Calculations on a substitutional As impurity at the S site (As_S) in orthorhombic BaIn2S2Se2 in Cccm, orthorhombic (1 of 8 replaced) with HSE06 yield a lattice constant a of 6.739 Å, a lattice constant b of 11.36 Å, a lattice constant c of 11.22 Å, a mean distance from the doped site to its 2 nearest neighbours of 2.631 Å and a change in volume per atom of 0.728 %. Calculations on a substitutional Hf impurity at the Ba site (Hf_Ba) in tetragonal ordered Ba0.5Ca0.5Au in P4/mmm, tetragonal (1 of 8 replaced) with SCAN+rVV10 yield a density of states within about 0.4 eV of the Fermi level of 0.604 states/eV per atom. With r2SCAN, we obtain for rhombohedral Pt2Au3 in R-3m, rhombohedral a formation energy of 0.01 eV/atom. Calculations on a substitutional Hf impurity at the Nb site (Hf_Nb) in tetragonal Nb2IrRh in P4/mmm, tetragonal (1 of 16 replaced) with r2SCAN+SOC (remark: doubtful: it includes the strain energy of another functional's geometry) yield a substitution energy of -0.58 eV. With optB88-vdW, we obtain for a tetragonal Y2PtIn(110) slab in P4/mmm, tetragonal (7.5 Å slab) (remark: doubtful: it includes the strain energy of another functional's geometry) a surface energy of 1.19 J/m2. With HSEsol, we obtain for the (100) surface of Pb3Sn2SSe4 in I4/mmm (8.5 Å film) an electron affinity of 3.48 eV. With PBEsol, we obtain for orthorhombic Sr2HfS4 in Pbam, orthorhombic (remark: without LO-TO splitting) a highest zone-center phonon of 330 cm-1. With PBEsol, we obtain for a monoclinic Ag7In3(100) slab in C2/m, monoclinic (21.9 Å slab) a density of states within about 0.2 eV of the Fermi level of 0.299 states/eV per atom. Calculations on an orthorhombic Ru3GaAl2(010) slab in Cmmm, orthorhombic (12.6 Å slab) with HSE06 yield a work function of 4.88 eV. With AM05, we obtain for a neutral Ru-on-Pt antisite (Ru_Pt) (5-fold site) in tetragonal Ca2RuPt3Si4 in P-4m2, tetragonal (30-atom supercell, elemental reference states) (remark: doubtful: it includes the strain energy of another functional's geometry) a formation energy of 1.31 eV. With r2SCAN, we obtain for monoclinic PtNi2Cu3 in Cm, monoclinic a shear modulus (Hill average) of 71.73 GPa, a Young's modulus (Hill average) of 192.2 GPa, a Poisson's ratio (Hill average) of 0.340, a longitudinal speed of sound in a polycrystal of 5.012 km/s, a transverse speed of sound in a polycrystal of 2.469 km/s and an elastic Debye temperature of 362.2 K. With r2SCAN, we obtain for a substitutional Si impurity at the Al site (Si_Al) in orthorhombic Ag4Zn2Al in Cmmm, orthorhombic (1 of 4 replaced) (remark: doubtful) a substitution energy of 0.69 eV. With LDA, we obtain for neutral H in an interstitial position (H_i) in triclinic AuAsTe in P-1, triclinic (30-atom supercell, elemental reference states) (remark: doubtful: it includes the strain energy of another functional's geometry) a formation energy of 0.22 eV. Calculations on trigonal Al3PSb2 in P3m1, trigonal with HISS yield a calculated widest gap near the Fermi level of 1.266 eV and a calculated gap between filled and empty levels of 1.266 eV. With vdW-DF-cx, we obtain for a tetragonal BaCu2P2(100) slab in P4/nmm, tetragonal (8.5 Å slab) a work function of 3.66 eV. Calculations on a substitutional S impurity at the F site (S_F) (2-fold site) in monoclinic PdAgF4 in C2/c, monoclinic (1 of 16 replaced) with r2SCAN yield a density of states within about 0.4 eV of the Fermi level of 0.392 states/eV per atom. With r2SCAN, we obtain for a trigonal NiSiP2(11-20) slab in P3m1, trigonal (5.2 Å slab) a surface energy of 1.03 J/m2. Calculations on a neutral Mg monovacancy (V_Mg) (site 3 of 3) in monoclinic Mg3S2Se in Cc, monoclinic (48-atom supercell, elemental reference states) with MACE-MPA-0 (machine-learned potential) yield a formation energy of 4.23 eV. With PBEsol, we obtain for a substitutional Zn impurity at the Cu site (Zn_Cu) in orthorhombic MgCu2SnSe4 in Pmn21, orthorhombic (1 of 8 replaced) a calculated widest gap near the Fermi level of 0.662 eV and a calculated gap between filled and empty levels of 0.000 eV. With r2SCAN+SOC, we obtain for the (010) surface of LaPdCuSn2 in P21/m (8.9 Å film) (remark: doubtful: it includes the strain energy of another functional's geometry) a surface energy of 1.05 J/m2. With HSE06, we obtain for a substitutional S impurity at the O site (S_O) (next to 2 In and 1 Sc) in monoclinic K2ScInO4 in P2/m, monoclinic (1 of 16 replaced) a lattice constant a of 5.739 Å, a lattice constant b of 3.286 Å, a lattice constant c of 6.530 Å, a mean distance from the doped site to its 3 nearest neighbours of 2.510 Å and a change in volume per atom of 4.184 %. Calculations on a substitutional In impurity at the Au site (In_Au) (5-fold site) in tetragonal La2Au3AgSi4 in P-4m2, tetragonal (1 of 12 replaced) with r2SCAN yield a density of states within about 0.4 eV of the Fermi level of 0.291 states/eV per atom. Calculations on a neutral K monovacancy (V_K) in hexagonal KCuS in P63/mmc, hexagonal (24-atom supercell, elemental reference states) with LDA (remark: doubtful: it includes the strain energy of another functional's geometry) yield a formation energy of 2.37 eV. Calculations on Co7NiCu4 in P3m1 with HSE06 (remark: doubtful: the cell isn't fully relaxed) yield a formation energy of 0.00 eV/atom. Calculations on a substitutional Pb impurity at the Sn site (Pb_Sn) in trigonal Ag3In4Sn in P3m1, trigonal (1 of 4 replaced) with PBEsol (remark: doubtful) yield a substitution energy of 0.15 eV. Calculations on monoclinic ordered Ge3Sn1.5Si0.5C3 in Pm, monoclinic with PBEsol yield a volume of 15.5 Å³/atom. Calculations on a neutral native Mg interstitial (Mg_i) in spinel magnesium scandium selenide in Fd-3m, cubic (28-atom supercell, elemental reference states) with r2SCAN yield a formation energy of 0.96 eV. With BEEF-vdW, we obtain for a neutral Ge-on-In antisite (Ge_In) in orthorhombic Sr5InGe2 in Fmmm, orthorhombic (supercell size: 32 atoms) a density of states within about 0.4 eV of the Fermi level of 0.718 states/eV per atom. With r2SCAN, we obtain for a hexagonal TaWC2(11-20) slab in P-6m2, hexagonal (4.4 Å slab) a mean distance to the nearest neighbour of 2.087 Å, a distance between the film's outermost nuclei of 2.817 Å and a shortest distance between two atoms of 2.030 Å. With PBEsol, we obtain for ZrAuGa in P-6m2 a density of states within about 0.2 eV of the Fermi level of 0.372 states/eV per atom. Calculations on a 2D form of rhombohedral Sb2STe2 in R-3m, rhombohedral (2-layer stack) with HSE06+D3 yield a calculated band gap of 0.84 eV. With SG4, we obtain for monoclinic Cu2HgGeS3Se in Cm, monoclinic a calculated gap between filled and empty levels of 0.068 eV.